| Crystal | System | Theory | Remark | Result |
|---|---|---|---|---|
| anatase phase of TiO2 | (001) film at 0% biaxial strain, space group I41/amd | PBEsol | not checked against measurements | lowest zone-centre optical mode frequency (24-atom cell, LO–TO splitting neglected) 70 cm⁻¹; ω_max(Γ) (optical modes, 24-atom cell, no LO-TO splitting) 807 cm⁻¹ |
| rutile-structured TiO2 with Ba-for-Ti and F-for-O substitutions (1 and 2, respectively, per 8-f.u. supercell) | lowest arrangement found, stress-free, space group Imm2 | PBEsol | not checked against measurements; the rutile cell is partly reconstructed | lowest zone-centre optical mode frequency (24-atom cell, LO–TO splitting neglected) 59 cm⁻¹; ω_max(Γ) (optical modes, 24-atom cell, no LO-TO splitting) 834 cm⁻¹ |
| 8-formula-unit SrTiO3 perovskite supercell with 4 La substituted for Sr and 4 Ga for Ti | one quasi-random cell, stress-free, space group P1 | PBEsol | not checked against measurements | lowest zone-centre optical mode frequency (40-atom cell, LO–TO splitting neglected) 50 cm⁻¹; ω_max(Γ) (optical modes, 40-atom cell, no LO-TO splitting) 778 cm⁻¹ |
| Hf-doped SrTiO3 perovskite (3 Hf replacing Ti per 8 f.u.) | one quasi-random cell, stress-free, space group P1 | PBEsol | not checked against measurements | lowest zone-centre optical mode frequency (40-atom cell, LO–TO splitting neglected) 46 cm⁻¹; ω_max(Γ) (optical modes, 40-atom cell, no LO-TO splitting) 842 cm⁻¹ |
| rutile TiO2 with 1 Be for Ti and 2 F for O in 8 formula units | lowest arrangement found, stress-free, space group Cm | PBEsol | not checked against measurements | lowest zone-centre optical mode frequency (24-atom cell, LO–TO splitting neglected) 72 cm⁻¹; ω_max(Γ) (optical modes, 24-atom cell, no LO-TO splitting) 919 cm⁻¹ |
| LaScO3 (perovskite) | (111) film at 0% biaxial strain, space group Pnma | PBEsol | not checked against measurements; functionals give different space groups | lowest zone-centre optical mode frequency (20-atom cell, LO–TO splitting neglected) 89 cm⁻¹; ω_max(Γ) (optical modes, 20-atom cell, no LO-TO splitting) 657 cm⁻¹ |
| PbHfO3 (perovskite) | stress-free, space group R3c | PBEsol | not checked against measurements | lowest zone-centre optical mode frequency (20-atom cell, LO–TO splitting neglected) 43 cm⁻¹; ω_max(Γ) (optical modes, 20-atom cell, no LO-TO splitting) 802 cm⁻¹ |
| rutile TiO2 with 1 Ti replaced by Sn in a supercell of 8 formula units | (110) film at -2% biaxial strain, space group C2/m | PBEsol | not checked against measurements | lowest zone-centre optical mode frequency (24-atom cell, LO–TO splitting neglected) 74 cm⁻¹; ω_max(Γ) (optical modes, 24-atom cell, no LO-TO splitting) 823 cm⁻¹ |
| (Sc, V) co-doped rutile TiO2 with 1 Sc and 1 V on Ti sites in 8 formula units | lowest arrangement found, stress-free, space group P1 | PBEsol | not checked against measurements | lowest zone-centre optical mode frequency (24-atom cell, LO–TO splitting neglected) 96 cm⁻¹; ω_max(Γ) (optical modes, 24-atom cell, no LO-TO splitting) 825 cm⁻¹ |
| Ruddlesden-Popper-type Sr5Ti4O13 | (001) film at +0.5% biaxial strain, space group Cc | PBEsol | not checked against measurements | lowest zone-centre optical mode frequency (44-atom cell, LO–TO splitting neglected) 28 cm⁻¹; ω_max(Γ) (optical modes, 44-atom cell, no LO-TO splitting) 813 cm⁻¹ |
| B1 MgO with 1 substitutional Be on the Mg sublattice per 16-formula-unit supercell | (001) film at 0% biaxial strain, space group R3m | PBEsol | not checked against measurements | lowest zone-centre optical mode frequency (32-atom cell, LO–TO splitting neglected) 193 cm⁻¹; ω_max(Γ) (optical modes, 32-atom cell, no LO-TO splitting) 686 cm⁻¹ |
| coherent, periodic multilayer of rock-salt-type MgO and BeO with layers parallel to (111) | 2 and 1 cation planes in turn, stress-free, space group P1 | PBEsol | not checked against measurements; the rock-salt cell is probably only metastable; the rock-salt cell is far from its ideal form; functionals give different space groups | lowest zone-centre optical mode frequency (24-atom cell, LO–TO splitting neglected) 101 cm⁻¹; ω_max(Γ) (optical modes, 24-atom cell, no LO-TO splitting) 1123 cm⁻¹ |